Calculated properties

Crystal	Space group	Case	Functional	Remark	Result
polar orthorhombic ZrO₂ whose cation sites are 3.12% Ga and 3.12% Sc, with 1.56% of the O sites vacant to compensate	-	stress-free, one quasi-random Zr30GaScO63 cell, single domain, axis 1 the long one and 3 along the polarization as counted from fluorite	LDA	not checked against measurements	elastic constant C11 369 GPa; elastic constant C22 389 GPa; elastic constant C33 383 GPa; elastic constant C23 135 GPa; elastic constant C13 124 GPa; elastic constant C12 158 GPa
Pt adatom on free-standing monovacancy graphene (one C atom missing)	-	at the transition state for passing through	r²SCAN+rVV10	-	distance from the sheet's mid-plane 0.30 Å; Bader charge of Pt 0.36 e; Hirshfeld moment of Pt 0.00 μB; net spin moment 0 μB; shortest Pt-C distance 1.81 Å; deformation energy of the sheet 2.77 eV
amorphous InGaZnO4 of low density (4.75 g/cm³)	-	O atom (bonded to 1 In, 1 Ga and 1 Zn; to 2 In, 1 Ga and 1 Zn without the defect; 3.72 Å from the defect) at an O vacancy (charge +2; the missing O was bonded to 1 In and 2 Ga; nearest metals Ga at 1.9 Å, Ga at 2.0 Å, In at 2.4 Å, Ga at 3.3 Å and Ga at 3.5 Å)	HSE06 on r²SCAN geometries	such values missed their lab check; a learned potential made the glass	quadrupole coupling C_Q of ¹⁷O 4.36 MHz
gaseous Ta(OEt)3	-	name: triethoxotantalum	ωB97X-D3(BJ)	-	Ta-O distance (center to ligand) 1.854 Å; O-Ta-O angle 120 degrees
a-In–Ga–Zn–O with cation ratio In:Ga:Zn = 4:1:1	-	In atom (bonded to 6 O; 2.97 Å from the defect) at interstitial H (charge +1; as a hydroxyl; nearest metals In at 2.7 Å, In at 2.8 Å, In at 2.9 Å, In at 3.0 Å and In at 3.1 Å)	HSE06 on r²SCAN geometries	such values missed their lab check, which had only other elements; a learned potential made the glass; includes a lasting rearrangement of the glass	quadrupole coupling C_Q of ¹¹⁵In 358 MHz
perovskite-phase SrTiO₃ with La occupying 1 of the Sr sites and Al occupying 1 of the Ti sites in 8 formula units	-	one quasi-random cell, stress-free, space group P1	r²SCAN+rVV10	not checked against measurements	mean bond length of Sr 2.726 Å; shortest bond of Sr 2.582 Å; effective coordination number of Sr 11.4; largest displacement of Sr from its ideal site 0.07 Å; mean bond length of La 2.667 Å; shortest bond of La 2.555 Å
Se on Ga's site in free-standing monolayer GaSe	-	-	HSE06	such sites, shapes and spins missed their lab check	net spin moment (charge +1) 0.0 μB; net spin moment (charge 0) 1 μB; net spin moment (charge -1) 0.0 μB; net spin moment (charge -2) 1 μB
otherwise H-covered Si(001)-2×1 with rebonded SB steps	-	reaction B(CH3)3(g) → B(CH3)2* + CH3* (dissociative adsorption) at two neighbouring rebonded atoms at a step's foot (bare Si and bare Si), 4.73 nm² cell	transition-state theory on rev-vdW-DF2//r²SCAN+rVV10	r2SCAN+rVV10 missed its lab check on barriers	log10 of the rate constant of crossing the barrier in s⁻¹ (from the adsorbed state, 800 °C) 11.3; log10 of the rate constant of crossing the barrier in s⁻¹ (from the adsorbed state, 1000 °C) 11.5
fluorinated β-Ga₂O₃(010) with 11.6×10¹⁴ F/cm²	-	reaction Ga* + 3 F* + pyridine(g) → Ga vacancy + GaF3(py)(g) (py = pyridine) at a top Ga atom (originally bonded to 3 F and 2 O), 1.37 nm² cell	RPBE//r²SCAN+rVV10	not checked against measurements; the surface is metastable, as it has a lower form	overall reaction energy per atom removed 0.87 eV
AlCp adsorbed on Al-terminated RuAl(100)	-	-	optB88-vdW//rev-vdW-DF2	the same calculation in rev-vdW-DF2 missed its lab check on binding energies	harmonic free energy of adsorption at 10 Pa (200 °C) 0.26 eV; harmonic free energy of adsorption at 10 Pa (300 °C) 0.49 eV; harmonic free energy of adsorption at 10 Pa (400 °C) 0.71 eV
gallium zinc oxide (amorphous, 1 Ga per 5 Zn)	-	Zn atom (bonded to 4 O at 1.91 to 2.04 Å), defect-free, quenched sample 1	r²SCAN with semicore states	such values missed their lab check; a learned potential made the glass	quadrupole coupling C_Q of ⁶⁷Zn 18.1 MHz
Ge(100)-(2×1)-H with singly H-terminated dimer atoms	-	reaction Ge-H* + Hf(NMe2)4 → Ge-NMe2* + HfH(NMe2)3 (ligand's swap with surface hydrogen), 1.28 nm² cell	r²SCAN+rVV10	not checked against measurements; a lower path may exist	activation barrier (from the adsorbed state) 0.95 eV; transition-state energy (relative to the separated reactants) 0.26 eV; reverse barrier (from the adsorbed products) 0.18 eV; overall barrier (largest rise from any state to a later one, desorption included) 1.58 eV
amorphous HfO₂ film surface with an areal OH density of 6.7/nm²	-	reaction O-[C3H9Si]* + HfCpCl3 → O-Hf(C5H5)Cl2* + [C3H9Si]Cl (HfCpCl3 = trichloro(cyclopentadienyl)hafnium) at a full inhibitor layer of (dimethylamino)trimethylsilane (bound by SiMe3(NMe2) + H* → SiC3H9* + C2H7N; 2.5 per nm²), less one molecule per cell,, 1.19 nm² cell, gas at 10 Pa	transition-state theory on rev-vdW-DF2//r²SCAN+rVV10	not checked against measurements; one patch of a glass that a learned potential made; with estimated vibrations	log10 of the rate constant of the reaction from the adsorbed state in s⁻¹ (250 °C) -7.0
a-In–Ga–Zn–O with cation ratio In:Ga:Zn = 3:1:2	-	Zn atom (with a share of the trapped electrons; neighbours O at 1.95, 2.03 and 2.06 Å; nearest metal Ga at 2.42 Å; 1.85 Å from the defect) at an O vacancy (charge 0; the missing O was bonded to 1 In, 1 Ga and 2 Zn; nearest metals Ga at 1.8 Å, Zn at 1.9 Å, Zn at 2.4 Å, In at 2.5 Å and In at 3.4 Å)	r²SCAN ΔSCF	not checked against measurements; a learned potential made the glass	core-level Zn 2p binding-energy shift (relative to its element's mean in the defect-free film) -0.01 eV
clean Ru(0001)	-	reaction Hf(NO3)4 → HfN4O12* (with its ring open) at a full inhibitor layer of acetylacetone (enol) (bound by Hacac → C5H7O2* + ½ H2; 2.5 per nm²), less one molecule per cell,, 1.57 nm² cell	rev-vdW-DF2//r²SCAN+rVV10	not checked against measurements; other bonds change too	transition-state energy (relative to the separated reactants) -4.20 eV; reaction energy (from the separated reactants to the adsorbed products) -5.44 eV
junction of (111)-oriented fcc copper with (112̄0)-oriented P63/mmc-phase Al₃Ir	-	listed from the bottom up, matched at 21:2 surface cells, strained by up to 2.6%, close-packed rows parallel	r2SCAN	this method missed its lab check; an idealized interface	work of adhesion (between the lower Cu and the upper Al3Ir) 2.55 J/m²
Sb in place of one Cu atom 2.5 Å below the Cu(110) surface	-	-	r²SCAN+rVV10 on rescaled rev-vdW-DF2 geometries	the same calculation in rev-vdW-DF2 missed its lab check on pure metals	substitution energy (Sb taken from gaseous SbH3 minus 3/2 H2, Cu returned to solid Cu) -0.56 eV; segregation energy (from the like site 3.7 Å deep, negative if this site is favored) 0.05 eV
a-SiO₂/a-InGaZnO₄ stack	-	Ga atom (bonded to 5 O at 1.83 to 2.17 Å; 6.5 Å into the amorphous InGaZnO4 from the interface) in a stack	r²SCAN ΔSCF on HSE06 geometries	atoms' shifts narrowly missed their lab check; one small model of the interface	core-level Ga 2p binding-energy shift (relative to the mean line inside the amorphous InGaZnO4) -0.21 eV
SiH3(NEt2) adsorbed on bare anatase TiO2(101)	-	coverage 0.86 per nm², intact	r²SCAN+rVV10	-	net Bader charge on the adsorbate 0.11 e; vacuum level shift on adsorption -0.74 eV
an isolated pair of neutral Ne and Ca atoms	-	lowest electronic state found, relative to the separate atoms	scalar-relativistic CCSD(T)	not checked against measurements	interaction energy (1.5 Å apart) 7.105 eV; interaction energy (1.6 Å apart) 4.692 eV; interaction energy (1.8 Å apart) 2.108 eV; interaction energy (2 Å apart) 1.044 eV; interaction energy (2.2 Å apart) 0.601 eV; interaction energy (2.4 Å apart) 0.397 eV
one V atom on free-standing monolayer h-BN with a divacancy	-	-	RPBE on r²SCAN+rVV10 geometries	not checked against measurements; leaving the opening costs more	barrier to pass through the sheet from where it lands 0.62 eV
NbCl* + H* → Nb* + HCl* on an Si-terminated NbSi₂(101̄2) slab	-	-	harmonic transition-state theory on rev-vdW-DF2	this method missed its lab check on barriers	log10 of the forward rate constant in s⁻¹ (200 °C, per site at unit coverages) -16.0; log10 of the forward rate constant in s⁻¹ (300 °C, per site at unit coverages) -11.0; log10 of the forward rate constant in s⁻¹ (400 °C, per site at unit coverages) -7.4
tetragonal (P4mm) PbTiO₃(001) sandwiched between short-circuited Pt(001) electrodes	-	17 cation planes thick, ending in TiO2, at -3% biaxial strain, fcc Pt strained to fit the film, abrupt single-domain model	r²SCAN+rVV10	not checked against measurements	out-of-plane electric field in the film (negative if it opposes the polarization) 0.5 MV/cm
wurtzite AlN co-doped with 12.5% Mg and 12.5% Zr on the cation sublattice, with the dopants forming complete columns along the c axis	-	stress-free, Al36Mg6Zr6N48 cell	HSE06	-	static permittivity perpendicular to c (at fixed strain) 8.74; static permittivity along c (at fixed strain) 12.29
zinc-blende SiGe	F-43m	interstitial H, an ordered alloy, in its lowest form at each charge	DD-r²SCAN	not checked against measurements	relaxation volume (charge +1, Fermi level at the valence band top) 10.7 Å³; relaxation volume (charge +1, Fermi level at the conduction band bottom) 8.1 Å³; slope of the formation energy with tensile biaxial strain in the (001) plane (charge +1, Fermi level at the valence band top) -75 meV/%; slope of the formation energy with tensile strain under uniaxial stress along [110] (charge +1, Fermi level at the valence band top, minimum over orientations) -52 meV/%; slope of the formation energy with tensile strain under uniaxial stress along [110] (charge +1, Fermi level at the valence band top, maximum over orientations) -20 meV/%
monoclinic ZrO₂	P2₁/c	Ge(Zr)-Oᵢ complex, charge +2, on the O site with 3 Zr at 2.05 to 2.16 Å, atom: O with 1 O at 1.49 Å and 3 Zr at 2.31 to 2.74 Å, part of the defect	r²SCAN ΔSCF	such values missed their lab check	core-level O 1s binding-energy shift (relative to the mean over O's sites in the perfect crystal) 2.35 eV; initial-state part of the O 1s shift (relative to the mean over O's sites in the perfect crystal) 2.34 eV; final-state (screening) part of the O 1s shift (relative to the mean over O's sites in the perfect crystal) 0.01 eV
reaction Ni(Me-amd)2* → Ni(Me-amd)* + Me-amd* on Si-terminated NiSi2(111)	-	Me-amd: N,N'-dimethylacetamidinate	harmonic transition-state theory on rev-vdW-DF2	this method missed its lab check on barriers	log10 of the forward rate constant in s⁻¹ (200 °C) 7.9; log10 of the forward rate constant in s⁻¹ (300 °C) 8.8; log10 of the forward rate constant in s⁻¹ (400 °C) 9.5; log10 of the backward rate constant in s⁻¹ (300 °C, per site at unit coverages) 0.1; log10 of the reaction probability per collision from the gas (300 °C) 0.0
aqueous Si(GeH₃)₂(OH)-GeH₃ + HF₂⁻ reaction (Si–Ge cleavage, SiGe cluster model)	-	3 further explicit waters, etchant at 1 mol/L, associative path	ωB97M-V/SMD//B3LYP-D4	this method missed its lab check	electronic energy of the reactant complex relative to the separated reactants -44.2 kJ/mol; electronic energy of the first transition state relative to the separated reactants (Si-F forms and 2 H transfers) -9.1 kJ/mol; electronic energy of the first intermediate relative to the separated reactants (adduct) -21.9 kJ/mol; electronic energy of the second transition state relative to the separated reactants (Si-Ge breaks) -10.4 kJ/mol; electronic energy of the third transition state relative to the separated reactants (H transfer) 11.4 kJ/mol; electronic energy of the third intermediate relative to the separated reactants (with the bond broken and a new group on the center) 11.9 kJ/mol
bare α-Al2O3(0001)	-	surface Al atom (bonded to 3 O, and to C of the adsorbate; 0.7 Å above the adsorbate-free surface's top heavy atom) beside reacted SiHMe3 (split into C2H7Si (on Al and O) and CH3 (on Al)), coverage 0.73 per nm²	r²SCAN ΔSCF on r²SCAN+rVV10 geometries	its lab check passed, but had no case like this; other products may be lower	core-level Al 2p3/2 binding-energy shift (relative to the substrate's own line) -0.70 eV; initial-state part of the Al 2p3/2 shift (relative to the substrate's own line) -0.95 eV; final-state (screening) part of the Al 2p3/2 shift (relative to the substrate's own line) 0.25 eV
aqueous Ga(OH)₂(H₂O)-PH₂ + HF₂⁻ reaction (Ga–P cleavage, GaP cluster model)	-	3 further explicit waters, etchant at 1 mol/L, a path on which the metal first binds the new group	ωB97M-V/SMD//B3LYP-D4	this method missed its lab check; includes the metal's uptake of water; the metal may hold too few waters	Gibbs energy of the reactant complex relative to the separated reactants (25 °C) -5.6 kJ/mol; Gibbs energy of the first transition state relative to the separated reactants (Ga-F forms and H transfer, 25 °C) 25.6 kJ/mol; Gibbs energy of the first intermediate relative to the separated reactants (with the bond whole and a new group other than water on the metal, 25 °C) -22.6 kJ/mol; Gibbs energy of the second transition state relative to the separated reactants (H transfer, 25 °C) 35.1 kJ/mol; Gibbs energy of the second intermediate relative to the separated reactants (with the bond whole and a new group other than water on the metal, 25 °C) -4.8 kJ/mol; Gibbs energy of the product complex relative to the separated reactants (25 °C) -46.1 kJ/mol
a-Si₃N₄ with 4.3 NH₂/nm² and 4.3 NH/nm²	-	reaction N-H* + Ru(acac)3 → N-Ru(acac)2* + Hacac (Ru(acac)3 = tris(acetylacetonato)ruthenium) at a full inhibitor layer of acetic acid (bound by AcOH + NH2* → C2H3O2* + NH3; 4.3 per nm²), less one molecule per cell,, 1.16 nm² cell, gas at 10 Pa	transition-state theory on optB88-vdW//r²SCAN+rVV10	not checked against measurements; from a constrained structure, not a true saddle; its edge-sharing tetrahedra may be unusually reactive; one patch of a glass that a learned potential made; the slab has a lower form; with estimated vibrations	log10 of the net rate per site in s⁻¹, ignoring competing reactions (150 °C) -20.0; log10 of the net rate per site in s⁻¹, ignoring competing reactions (250 °C) -15.4; log10 of the net rate per site in s⁻¹, ignoring competing reactions (350 °C) -13.5
carbon dangling bond (three silicon neighbors) with added hydrogen near the interface between SiO₂ and the polar faces of 4H-SiC	-	0.9 Å into the 4H-SiC from interface 2, the C face, (000-1), of 4H-SiC against SiO2	HSE06	one site in one model; a lower structure may be missing; this method missed its lab check	binding energy (positive if bound) relative to interstitial H 7.0 Å into the 4H-SiC (Fermi level at the VBM of 4H-SiC) 2.66 eV; binding energy (positive if bound) relative to interstitial H 7.0 Å into the 4H-SiC (Fermi level at mid-gap of 4H-SiC) 4.23 eV; binding energy (positive if bound) relative to interstitial H 7.0 Å into the 4H-SiC (Fermi level at the CBM of 4H-SiC) 1.84 eV